Relaxed structures from a DFT study of interstitial H near the interface of pseudomorphic Al0.25Ga0.75As on GaAs(001)

They can include metastable forms and reference structures, such as a clean host or a free molecule. Learned potentials proposed many of the starting structures, and made any amorphous part.

A periodic cell (Al12As96Ga84H, charge -1), relaxed in r2SCAN:
193
Lattice="11.3359 0 0 0 11.3359 0 0 0 34.0223" pbc="T T T"
As 1.411 1.415 0.701
As 7.079 1.414 0.699
As 4.25 4.254 0.7
As 9.918 4.254 0.701
As 1.411 7.083 0.7
As 7.08 7.083 0.701
As 4.25 9.921 0.703
As 9.918 9.922 0.7
Ga 2.832 0.003 2.12
Ga 8.5 0.002 2.118
Ga 5.667 2.836 2.118
Ga 11.335 2.836 2.119
Ga 2.832 5.67 2.118
Ga 8.501 5.67 2.119
Ga 5.667 8.504 2.12
Ga 11.335 8.504 2.118
As 4.251 1.42 3.537
As 9.918 1.419 3.536
As 1.416 4.255 3.537
As 7.083 4.254 3.536
As 4.25 7.087 3.536
As 9.919 7.088 3.537
As 1.415 9.922 3.536
As 7.084 9.922 3.537
Ga 0.001 0.005 4.953
Ga 5.669 0.005 4.954
Ga 2.835 2.839 4.953
Ga 8.503 2.838 4.953
Ga 0.001 5.673 4.954
Ga 5.669 5.672 4.953
Ga 2.835 8.507 4.953
Ga 8.503 8.507 4.953
As 1.418 1.422 6.369
As 7.087 1.423 6.37
As 4.253 4.257 6.369
As 9.92 4.256 6.369
As 1.419 7.091 6.37
As 7.087 7.09 6.369
As 4.252 9.924 6.37
As 9.921 9.924 6.369
Ga 2.837 0.007 7.788
Ga 8.506 0.007 7.789
Ga 0.003 2.841 7.789
Ga 5.671 2.842 7.789
Ga 2.838 5.676 7.789
Ga 8.505 5.675 7.789
Ga 0.004 8.51 7.789
Ga 5.672 8.509 7.788
As 4.254 1.426 9.201
As 9.923 1.424 9.204
As 1.421 4.259 9.202
As 7.088 4.259 9.204
As 4.255 7.093 9.203
As 9.923 7.093 9.202
As 1.421 9.927 9.203
As 7.09 9.926 9.201
Ga 0.007 0.01 10.626
Ga 5.674 0.01 10.619
Ga 2.839 2.844 10.625
Ga 8.507 2.843 10.625
Ga 0.006 5.678 10.623
Ga 5.674 5.678 10.626
Ga 2.84 8.512 10.625
Ga 8.508 8.511 10.625
As 1.423 1.428 12.039
As 7.089 1.425 12.035
As 4.257 4.262 12.037
As 9.925 4.261 12.034
As 1.423 7.095 12.036
As 7.092 7.095 12.039
As 4.26 9.932 12.032
As 9.926 9.928 12.037
Ga 2.848 0.014 13.458
Ga 8.508 0.01 13.459
Ga 0.005 2.848 13.46
Ga 5.674 2.844 13.458
Ga 2.842 5.681 13.461
Ga 8.512 5.677 13.46
Ga 0.01 8.514 13.461
Ga 5.678 8.52 13.458
As 4.258 1.433 14.874
As 9.922 1.43 14.866
As 1.425 4.264 14.871
As 7.094 4.258 14.866
As 4.26 7.105 14.865
As 9.928 7.097 14.871
As 1.433 9.932 14.865
As 7.097 9.93 14.874
Ga 0.02 0.022 16.279
Ga 5.678 0.014 16.294
Ga 2.83 2.842 16.304
Ga 8.506 2.842 16.298
Ga 0.012 5.684 16.296
Ga 5.686 5.692 16.279
Ga 2.855 8.527 16.299
Ga 8.506 8.502 16.304
As 1.424 1.413 17.711
As 7.093 1.428 17.716
As 4.259 4.285 17.681
As 9.929 4.264 17.703
As 1.432 7.103 17.706
As 7.077 7.096 17.712
As 4.27 9.941 17.708
As 9.95 9.93 17.681
Ga 8.557 0.014 19.111
Ga 0.011 2.842 19.119
Ga 5.678 2.892 19.112
Ga 2.852 5.688 19.132
Ga 8.507 5.683 19.119
Ga 0.017 8.523 19.132
Ga 2.883 0.017 19.172
Ga 5.681 8.556 19.173
As 4.225 1.55 20.517
As 1.41 4.277 20.537
As 9.941 7.082 20.537
As 7.214 9.897 20.518
As 9.927 1.443 20.55
As 7.107 4.263 20.55
As 4.262 7.097 20.554
As 1.426 9.934 20.553
H 4.405 10.074 20.65
Al 5.362 11.033 21.64
Al 0.002 0.009 21.954
Ga 8.434 2.77 21.998
Ga 2.825 2.892 21.974
Al 5.673 5.674 21.954
Al 11.32 5.656 21.963
Ga 2.861 8.533 21.982
Ga 8.557 8.496 21.973
As 6.934 1.269 23.239
As 1.424 1.423 23.378
As 9.892 4.228 23.366
As 4.265 4.271 23.396
As 1.403 7.075 23.372
As 7.087 7.095 23.378
As 9.935 9.936 23.396
As 4.225 9.897 23.487
Ga 8.435 0.03 24.729
Ga 5.695 2.771 24.729
Ga 2.816 0.007 24.836
Ga 11.321 2.828 24.788
Ga 2.822 5.672 24.796
Ga 8.492 5.657 24.788
Ga 0.001 8.494 24.796
Ga 5.671 8.488 24.835
As 4.252 1.431 26.222
As 9.888 1.404 26.191
As 1.408 4.245 26.215
As 7.069 4.224 26.191
As 4.241 7.068 26.237
As 9.909 7.08 26.215
As 1.396 9.913 26.238
As 7.095 9.923 26.222
Ga 2.828 2.835 27.632
Ga 8.495 2.831 27.616
Al 5.662 5.639 27.619
Al 11.329 5.664 27.622
Ga 2.829 8.501 27.64
Ga 8.499 8.5 27.632
Al 5.662 11.334 27.62
Al 11.303 11.334 27.619
As 1.399 1.409 29.041
As 7.077 1.413 29.048
As 9.914 4.249 29.045
As 7.073 7.07 29.041
As 4.247 4.247 29.06
As 1.406 7.077 29.052
As 4.251 9.923 29.053
As 9.911 9.918 29.06
Ga 2.823 0 30.46
Ga 8.491 -0.001 30.467
Ga 5.664 2.827 30.467
Ga 11.329 2.831 30.46
Ga 2.828 5.667 30.468
Ga 8.496 5.665 30.46
Ga 5.664 8.495 30.46
Ga 11.331 8.5 30.468
As 4.242 1.413 31.889
As 9.913 1.416 31.889
As 1.411 4.248 31.888
As 7.081 4.248 31.889
As 4.246 7.085 31.89
As 9.912 7.082 31.888
As 1.413 9.918 31.89
As 7.077 9.914 31.889
Al 11.332 0.001 33.299
Ga 2.83 2.834 33.305
Ga 8.499 2.834 33.306
Al 5.665 5.668 33.299
Al 11.332 5.667 33.299
Ga 2.832 8.503 33.306
Ga 8.498 8.501 33.305
Al 5.662 11.333 33.299

A periodic cell (Al12As96Ga84H, charge +1), relaxed in r2SCAN:
193
Lattice="11.3359 0 0 0 11.3359 0 0 0 34.0223" pbc="T T T"
As 1.414 1.414 0.702
As 7.082 1.414 0.702
As 4.253 4.253 0.701
As 9.922 4.254 0.702
As 1.415 7.081 0.702
As 7.082 7.082 0.701
As 4.254 9.921 0.702
As 9.922 9.921 0.701
Ga 2.833 0 2.12
Ga 8.501 0 2.12
Ga -0.001 2.834 2.12
Ga 5.667 2.834 2.12
Ga 2.834 5.668 2.121
Ga 8.502 5.668 2.12
Ga 0 8.502 2.12
Ga 5.668 8.502 2.121
As 4.25 1.418 3.532
As 9.917 1.418 3.532
As 1.414 4.253 3.532
As 7.082 4.253 3.533
As 4.25 7.086 3.533
As 9.917 7.086 3.533
As 1.414 9.921 3.533
As 7.082 9.921 3.532
Ga 5.666 0.002 4.946
Ga 11.333 0.003 4.946
Ga 2.831 2.837 4.945
Ga 8.499 2.836 4.946
Ga 5.666 5.67 4.947
Ga 11.333 5.67 4.946
Ga 2.832 8.504 4.946
Ga 8.499 8.504 4.945
As 1.413 1.422 6.36
As 7.081 1.421 6.36
As 4.247 4.255 6.36
As 9.915 4.255 6.36
As 1.413 7.089 6.36
As 7.081 7.089 6.36
As 4.247 9.923 6.36
As 9.914 9.923 6.36
Ga 2.829 0.006 7.771
Ga 8.497 0.004 7.772
Ga 5.663 2.838 7.772
Ga 11.332 2.838 7.772
Ga 2.829 5.672 7.772
Ga 8.497 5.673 7.772
Ga 5.664 8.506 7.773
Ga 11.33 8.506 7.771
As 4.245 1.423 9.188
As 9.913 1.423 9.189
As 1.411 4.257 9.19
As 7.079 4.257 9.187
As 4.245 7.091 9.189
As 9.912 7.091 9.188
As 1.409 9.927 9.185
As 7.079 9.925 9.19
Ga 5.661 0.007 10.598
Ga 11.33 0.006 10.598
Ga 2.828 2.841 10.6
Ga 8.495 2.841 10.597
Ga 5.662 5.674 10.598
Ga 11.329 5.675 10.598
Ga 2.825 8.511 10.594
Ga 8.495 8.508 10.6
As 1.409 1.424 12.018
As 7.077 1.426 12.016
As 4.245 4.259 12.018
As 9.909 4.259 12.016
As 1.408 7.097 12.014
As 7.077 7.091 12.018
As 4.239 9.928 12.014
As 9.912 9.927 12.017
Ga 2.827 0.01 13.426
Ga 8.493 0.01 13.423
Ga 5.662 2.843 13.428
Ga 11.326 2.842 13.423
Ga 2.827 5.683 13.42
Ga 8.493 5.674 13.428
Ga 5.653 8.509 13.42
Ga 11.326 8.509 13.426
As 4.242 1.429 14.848
As 9.906 1.429 14.845
As 1.407 4.27 14.834
As 4.243 7.093 14.85
As 9.907 7.094 14.848
As 1.41 9.925 14.847
As 7.066 9.929 14.834
As 7.076 4.26 14.853
Ga 11.326 0.01 16.242
Ga 2.829 2.867 16.239
Ga 8.469 8.506 16.239
Ga 5.664 0.011 16.252
Ga 8.493 2.843 16.262
Ga 5.658 5.678 16.261
Ga 11.325 5.672 16.252
Ga 2.825 8.51 16.256
As 1.398 1.458 17.646
As 9.877 9.938 17.646
As 7.072 1.425 17.681
As 4.244 4.263 17.687
As 9.911 4.264 17.681
As 1.413 7.084 17.679
As 7.073 7.092 17.687
As 4.252 9.922 17.678
Ga 2.875 0.09 19.017
Ga 11.246 8.461 19.017
Ga 8.487 0.012 19.094
Ga 5.663 2.842 19.099
Ga 11.323 2.849 19.094
Ga 2.806 5.652 19.104
Ga 8.493 5.672 19.099
Ga 5.684 8.53 19.104
As 1.201 10.135 20.293
As 4.252 1.425 20.535
As 9.889 1.447 20.518
As 1.417 4.235 20.534
As 7.092 4.244 20.523
As 4.292 7.044 20.509
As 9.91 7.084 20.535
As 7.101 9.919 20.534
H 2.091 9.245 21.166
Al 5.687 0.003 21.93
Al 11.333 5.649 21.93
Al 11.264 0.072 21.986
Ga 2.837 2.833 21.965
Ga 8.491 2.845 21.964
Al 5.7 5.636 21.958
Ga 8.502 8.498 21.965
Ga 3.142 8.193 22.287
As 1.423 1.411 23.38
As 7.083 1.408 23.376
As 4.262 4.245 23.379
As 9.928 4.253 23.376
As 1.385 7.024 23.434
As 7.091 7.074 23.379
As 9.925 9.913 23.379
As 4.312 9.951 23.433
Ga 2.818 0.001 24.832
Ga 0.001 2.829 24.805
Ga 5.675 2.825 24.806
Ga 2.851 5.618 24.849
Ga 8.511 5.66 24.806
Ga -0.001 8.517 24.832
Ga 5.717 8.485 24.849
Ga 8.507 11.334 24.806
As 4.256 1.414 26.224
As 9.92 1.415 26.22
As 1.415 4.223 26.243
As 7.092 4.244 26.219
As 4.257 7.079 26.23
As 9.922 7.08 26.224
As 1.424 9.912 26.24
As 7.112 9.92 26.243
Al 11.334 0.001 27.645
Al 0.004 5.664 27.645
Al 5.678 5.658 27.643
Al 5.672 11.332 27.645
Ga 2.842 2.818 27.667
Ga 8.505 2.831 27.651
Ga 2.843 8.492 27.665
Ga 8.517 8.494 27.667
As 1.415 1.404 29.064
As 7.085 1.411 29.057
As 4.261 4.25 29.059
As 9.925 4.251 29.057
As 1.416 7.075 29.06
As 7.086 7.075 29.059
As 4.261 9.919 29.06
As 9.931 9.921 29.064
Ga 0.002 2.832 30.483
Ga 5.673 2.83 30.483
Ga 2.839 5.662 30.483
Ga 8.506 5.663 30.483
Ga 0.006 8.498 30.486
Ga 5.673 8.497 30.483
Ga 2.837 11.329 30.486
Ga 8.504 11.334 30.483
As 4.252 1.415 31.894
As 9.919 1.416 31.894
As 1.42 4.247 31.894
As 7.088 4.247 31.895
As 4.252 7.083 31.893
As 9.92 7.083 31.894
As 1.422 9.914 31.898
As 7.088 9.916 31.894
Ga 2.836 2.832 33.317
Ga 8.504 2.832 33.318
Al 0.002 5.666 33.308
Al 5.67 5.666 33.308
Ga 2.837 8.499 33.319
Ga 8.504 8.5 33.317
Al 0.001 11.335 33.308
Al 5.669 11.334 33.308

A periodic cell (Al12As96Ga84H, net moment 1 μB), relaxed in r2SCAN:
193
Lattice="11.3359 0 0 0 11.3359 0 0 0 34.0223" pbc="T T T"
As 1.408 1.415 0.701
As 7.075 1.414 0.698
As 4.246 4.253 0.7
As 9.914 4.253 0.701
As 1.408 7.083 0.699
As 7.076 7.083 0.701
As 4.246 9.921 0.703
As 9.914 9.921 0.7
Ga 2.829 0.002 2.119
Ga 8.496 0.002 2.117
Ga 5.663 2.835 2.117
Ga 11.331 2.836 2.119
Ga 2.829 5.67 2.118
Ga 8.497 5.67 2.119
Ga 5.663 8.504 2.119
Ga 11.331 8.504 2.118
As 4.247 1.419 3.535
As 9.915 1.419 3.534
As 1.412 4.255 3.535
As 7.08 4.254 3.534
As 4.247 7.087 3.535
As 9.915 7.087 3.535
As 1.412 9.922 3.535
As 7.08 9.922 3.535
Ga 5.666 0.005 4.952
Ga 11.333 0.005 4.95
Ga 2.832 2.839 4.95
Ga 8.499 2.838 4.95
Ga 5.666 5.672 4.95
Ga 11.334 5.673 4.952
Ga 2.832 8.507 4.95
Ga 8.5 8.507 4.95
As 1.415 1.422 6.366
As 7.083 1.423 6.367
As 4.249 4.257 6.366
As 9.917 4.256 6.366
As 1.416 7.091 6.367
As 7.083 7.09 6.366
As 4.249 9.924 6.366
As 9.918 9.924 6.366
Ga 2.834 0.008 7.784
Ga 8.503 0.007 7.784
Ga 0 2.841 7.784
Ga 5.668 2.842 7.784
Ga 2.835 5.676 7.784
Ga 8.502 5.675 7.784
Ga 0.001 8.51 7.784
Ga 5.669 8.509 7.784
As 4.251 1.426 9.197
As 9.92 1.425 9.199
As 1.418 4.259 9.197
As 7.086 4.259 9.199
As 4.253 7.093 9.199
As 9.92 7.093 9.197
As 1.418 9.927 9.199
As 7.087 9.926 9.197
Ga 0.004 0.011 10.62
Ga 5.672 0.011 10.614
Ga 2.836 2.845 10.619
Ga 8.504 2.843 10.619
Ga 0.003 5.678 10.617
Ga 5.672 5.679 10.62
Ga 2.837 8.512 10.619
Ga 8.506 8.511 10.619
As 1.421 1.429 12.033
As 7.086 1.425 12.03
As 4.254 4.262 12.031
As 9.923 4.262 12.028
As 1.42 7.095 12.03
As 7.09 7.096 12.033
As 4.258 9.933 12.027
As 9.923 9.929 12.031
Ga 2.845 0.014 13.453
Ga 8.506 0.011 13.454
Ga 0.003 2.849 13.456
Ga 5.671 2.845 13.454
Ga 2.839 5.681 13.456
Ga 8.51 5.678 13.456
Ga 0.006 8.514 13.456
Ga 5.675 8.52 13.453
As 4.255 1.434 14.869
As 9.92 1.431 14.861
As 1.422 4.264 14.866
As 7.092 4.259 14.861
As 4.257 7.105 14.858
As 9.925 7.097 14.866
As 1.43 9.932 14.858
As 7.095 9.93 14.868
Ga 0.019 0.023 16.278
Ga 5.676 0.015 16.291
Ga 2.828 2.842 16.303
Ga 8.504 2.843 16.297
Ga 0.009 5.684 16.295
Ga 5.684 5.694 16.277
Ga 2.85 8.525 16.294
Ga 8.503 8.502 16.302
As 1.424 1.413 17.708
As 7.089 1.428 17.712
As 4.256 4.287 17.675
As 9.926 4.265 17.699
As 1.429 7.104 17.701
As 7.075 7.099 17.708
As 4.266 9.941 17.699
As 9.948 9.931 17.676
Ga 8.556 0.015 19.113
Ga 0.009 2.842 19.123
Ga 5.676 2.895 19.113
Ga 2.849 5.689 19.134
Ga 8.504 5.684 19.123
Ga 0.014 8.524 19.134
Ga 2.886 0.012 19.18
Ga 5.674 8.561 19.179
As 9.925 1.444 20.547
As 4.221 1.555 20.515
As 1.408 4.278 20.534
As 7.105 4.264 20.547
As 9.939 7.083 20.534
As 7.216 9.896 20.515
As 4.257 7.099 20.552
As 1.424 9.932 20.552
H 4.403 10.079 20.637
Al 5.357 11.032 21.64
Al -0.001 0.009 21.96
Ga 8.43 2.769 22.006
Ga 2.821 2.893 21.982
Al 5.67 5.674 21.96
Al 11.315 5.654 21.969
Ga 2.853 8.527 21.993
Ga 8.554 8.496 21.982
As 6.927 1.266 23.232
As 1.421 1.423 23.377
As 9.887 4.226 23.365
As 4.261 4.271 23.396
As 1.397 7.072 23.374
As 7.084 7.096 23.377
As 9.932 9.936 23.396
As 4.221 9.896 23.483
Ga 8.43 0.032 24.737
Ga 5.693 2.769 24.736
Ga 2.813 0.007 24.842
Ga 11.317 2.827 24.796
Ga 2.819 5.671 24.806
Ga 8.488 5.656 24.795
Ga 5.667 8.488 24.842
Ga 11.332 8.494 24.806
As 4.248 1.43 26.221
As 9.883 1.404 26.191
As 1.404 4.243 26.216
As 7.065 4.222 26.191
As 4.238 7.069 26.238
As 9.904 7.079 26.216
As 1.394 9.913 26.238
As 7.091 9.923 26.221
Ga 2.825 2.834 27.64
Ga 8.491 2.83 27.624
Al 5.659 5.639 27.625
Al 11.325 5.664 27.628
Ga 2.826 8.501 27.648
Ga 8.495 8.5 27.64
Al 5.658 11.333 27.627
Al 11.3 11.334 27.625
As 1.395 1.409 29.042
As 7.073 1.412 29.049
As 9.909 4.248 29.046
As 7.069 7.07 29.042
As 4.243 4.247 29.06
As 1.402 7.077 29.053
As 4.247 9.922 29.054
As 9.907 9.918 29.06
Ga 2.819 -0.001 30.465
Ga 5.66 2.827 30.472
Ga 11.325 2.831 30.465
Ga 2.824 5.666 30.473
Ga 8.492 5.664 30.465
Ga 5.66 8.494 30.465
Ga 11.327 8.499 30.473
Ga 8.488 11.335 30.472
As 4.238 1.413 31.889
As 9.909 1.416 31.889
As 1.407 4.247 31.889
As 7.077 4.248 31.889
As 4.242 7.084 31.89
As 9.908 7.082 31.889
As 1.409 9.917 31.89
As 7.074 9.913 31.889
Al 11.328 0 33.301
Ga 2.826 2.833 33.308
Ga 8.495 2.834 33.308
Al 5.661 5.667 33.301
Al 11.328 5.667 33.301
Ga 2.828 8.503 33.309
Ga 8.494 8.501 33.308
Al 5.658 11.333 33.301

A periodic cell (Al12As96Ga84H, net moment 1 μB), relaxed in r2SCAN:
193
Lattice="11.3359 0 0 0 11.3359 0 0 0 34.0223" pbc="T T T"
As 1.417 1.419 0.703
As 7.085 1.418 0.701
As 4.255 4.257 0.702
As 9.924 4.257 0.702
As 1.417 7.086 0.701
As 7.085 7.087 0.702
As 4.257 9.925 0.703
As 9.923 9.925 0.702
Ga 2.833 0 2.119
Ga 8.501 0 2.119
Ga -0.001 2.835 2.119
Ga 5.667 2.834 2.119
Ga 2.833 5.668 2.119
Ga 8.501 5.668 2.119
Ga 5.667 8.502 2.119
Ga 11.335 8.502 2.119
As 4.249 1.416 3.533
As 9.917 1.416 3.533
As 1.414 4.25 3.533
As 7.082 4.25 3.533
As 4.249 7.083 3.533
As 9.917 7.083 3.533
As 1.414 9.918 3.533
As 7.082 9.918 3.533
Ga 2.828 2.829 4.946
Ga 8.497 2.829 4.947
Ga 5.662 5.664 4.947
Ga 11.33 5.662 4.946
Ga 2.828 8.497 4.946
Ga 8.495 8.497 4.945
Ga 5.662 11.331 4.947
Ga 11.33 11.331 4.947
As 1.411 1.412 6.361
As 7.079 1.411 6.36
As 4.244 4.245 6.36
As 9.913 4.245 6.362
As 1.41 7.077 6.359
As 7.078 7.08 6.362
As 4.245 9.913 6.361
As 9.911 9.913 6.359
Ga 5.658 2.825 7.773
Ga 11.326 2.825 7.777
Ga 2.824 5.658 7.775
Ga 8.492 5.659 7.775
Ga 5.658 8.493 7.777
Ga 11.323 8.49 7.769
Ga 2.824 11.327 7.775
Ga 8.492 11.326 7.775
As 4.242 1.408 9.189
As 9.908 1.405 9.19
As 1.407 4.241 9.192
As 7.074 4.24 9.187
As 4.239 7.074 9.19
As 9.908 7.075 9.19
As 1.402 9.904 9.181
As 7.074 9.91 9.192
Ga 2.823 2.821 10.605
Ga 8.487 2.821 10.602
Ga 5.655 5.653 10.601
Ga 11.322 5.655 10.605
Ga 2.813 8.488 10.599
Ga 8.488 8.488 10.605
Ga 5.655 11.325 10.605
Ga 11.322 11.315 10.598
As 1.406 1.39 12.008
As 7.071 1.406 12.022
As 4.241 4.237 12.021
As 9.904 4.234 12.016
As 1.403 7.07 12.021
As 7.068 7.069 12.016
As 4.226 9.908 12.009
As 9.904 9.905 12.021
Ga 5.654 2.82 13.441
Ga 11.319 2.799 13.413
Ga 8.483 5.649 13.43
Ga 2.82 5.651 13.435
Ga 5.635 8.486 13.415
Ga 11.317 8.483 13.436
Ga 2.82 11.322 13.438
Ga 8.485 11.321 13.436
As 1.407 4.2 14.822
As 4.234 7.074 14.85
As 9.896 7.063 14.846
As 7.039 9.907 14.825
As 4.236 1.403 14.859
As 9.908 1.4 14.851
As 7.072 4.236 14.858
As 1.401 9.902 14.852
Ga 11.316 5.601 16.217
Ga 8.441 8.482 16.226
Ga 2.818 2.816 16.277
Ga 8.491 2.814 16.272
Ga 5.649 5.658 16.267
Ga 2.811 8.485 16.27
Ga 5.65 11.319 16.274
Ga 11.322 11.314 16.268
As 1.4 6.995 17.618
As 9.838 9.907 17.625
As 1.402 1.396 17.7
As 7.074 1.404 17.692
As 4.241 4.245 17.69
As 9.908 4.232 17.687
As 7.064 7.07 17.687
As 4.232 9.905 17.697
Ga 11.16 8.321 18.896
Ga 2.917 0.08 19.113
Ga 11.329 2.825 19.114
Ga 5.696 2.864 19.106
Ga 8.484 5.649 19.105
Ga 2.816 5.652 19.11
Ga 5.659 8.494 19.112
Ga 8.486 11.32 19.112
H 0.82 9.286 19.798
As 9.912 1.407 20.533
As 4.307 1.479 20.545
As 1.413 4.239 20.538
As 7.093 4.257 20.547
As 4.237 7.082 20.53
As 9.882 7.054 20.534
As 7.074 9.913 20.537
As 1.75 10.251 20.893
Al 0.008 5.675 21.942
Al 5.682 0.015 21.96
Al 11.326 0.091 22.046
Ga 8.513 2.841 21.966
Ga 2.847 2.85 21.974
Al 5.672 5.681 21.953
Ga 8.503 8.51 21.955
Ga 2.928 8.49 22.058
As 7.097 1.424 23.386
As 1.427 1.479 23.438
As 4.264 4.274 23.386
As 9.937 4.271 23.381
As 1.418 7.087 23.381
As 7.09 7.095 23.381
As 4.322 9.94 23.439
As 9.926 9.928 23.381
Ga 2.849 0.016 24.812
Ga 8.517 0.014 24.811
Ga 5.679 2.847 24.803
Ga 0.018 2.892 24.842
Ga 2.846 5.685 24.812
Ga 8.511 5.68 24.795
Ga 0.01 8.514 24.804
Ga 5.722 8.52 24.844
As 4.264 1.435 26.23
As 9.933 1.44 26.227
As 7.098 4.263 26.22
As 4.268 7.102 26.228
As 9.927 7.097 26.221
As 1.429 9.929 26.222
As 1.438 4.29 26.257
As 7.124 9.938 26.256
Al 0.011 0.014 27.634
Al 5.681 0.015 27.643
Ga 8.51 2.846 27.647
Al 5.679 5.678 27.636
Ga 2.846 8.514 27.646
Ga 2.849 2.848 27.655
Al 0.008 5.696 27.651
Ga 8.529 8.512 27.663
As 1.424 1.424 29.058
As 7.091 1.428 29.062
As 4.269 4.268 29.063
As 9.93 4.268 29.058
As 1.424 7.102 29.067
As 7.093 7.091 29.058
As 4.264 9.935 29.058
As 9.943 9.937 29.066
Ga 2.842 0.01 30.477
Ga 8.511 0.01 30.477
Ga 0.006 2.843 30.474
Ga 5.677 2.844 30.481
Ga 2.842 5.678 30.477
Ga 8.508 5.676 30.478
Ga 0.014 8.518 30.487
Ga 5.676 8.51 30.474
As 4.257 1.426 31.895
As 9.925 1.427 31.894
As 1.424 4.258 31.892
As 7.093 4.259 31.898
As 4.257 7.095 31.894
As 9.925 7.095 31.894
As 1.429 9.931 31.902
As 7.092 9.926 31.892
Al 0.003 0.007 33.308
Al 5.671 0.004 33.305
Ga 2.837 2.839 33.312
Ga 8.506 2.838 33.314
Al 0.003 5.673 33.304
Al 5.671 5.673 33.306
Ga 2.84 8.507 33.316
Ga 8.505 8.507 33.312
